{"compound": "BiCuSeO", "space_group": "P4/nmm", "system": "(100) surface, 7.8 Å film", "method": "DFT (r2SCAN)", "surface energy [J m⁻²]": 0.48}
{"compound": "FePd", "space_group": "R-3m", "system": "(10-10) surface, 6.3 Å film", "method": "DFT-PBE", "surface energy [J m⁻²]": 1.59}
{"compound": "ordered InP0.6As0.4(11-20)", "space_group": "R3m", "system": "slab thickness = 4.2 Å", "method": "PBEsol+D3(BJ)", "remark": "doubtful: it includes the strain energy of another functional's geometry", "surface energy [J m⁻²]": 0.75}
{"compound": "Pt2Mo-type VNi2", "space_group": "Immm", "system": "(001) surface, 7.5 Å film", "method": "DFT-PBEsol", "surface energy [J m⁻²]": 3.05}
{"compound": "tetragonal SiS2", "space_group": "I-42d", "system": "(110) surface, 9.5 Å film", "method": "DFT (r2SCAN)", "surface energy [J m⁻²]": 0.67}
{"compound": "MnZn3(0001)", "space_group": "P63/mmc", "system": "slab thickness = 4.3 Å", "method": "vdW-DF", "surface energy [J m⁻²]": 1.18}
{"compound": "ordered Sn0.5Ge0.5O2(100)", "space_group": "Cmmm", "system": "slab thickness = 12.9 Å", "method": "DFT-PBEsol", "surface energy [J m⁻²]": 1.18}
{"compound": "AuCuLi4Sb2(11-20)", "space_group": "R3m", "system": "slab thickness = 11.3 Å", "method": "DFT (r2SCAN)", "surface energy [J m⁻²]": 0.50}
{"compound": "ordered Ga0.5Al0.5N(11-20)", "space_group": "R3m", "system": "slab thickness = 9.5 Å", "method": "WC", "remark": "doubtful: it includes the strain energy of another functional's geometry", "surface energy [J m⁻²]": 2.19}
{"compound": "Al2FeMn(110)", "space_group": "P4/mmm", "system": "slab thickness = 4.0 Å", "method": "DFT-PBEsol", "surface energy [J m⁻²]": 2.06}
{"compound": "FeB-type TiSi", "space_group": "Pnma", "system": "(001) surface, 12.5 Å film", "method": "DFT-PBE", "surface energy [J m⁻²]": 2.42}
{"compound": "ordered Mg0.25Cd0.25Zn0.5S(11-20)", "space_group": "R3m", "system": "slab thickness = 3.9 Å", "method": "PET-OMAD-S (machine-learned potential)", "surface energy [J m⁻²]": 0.39}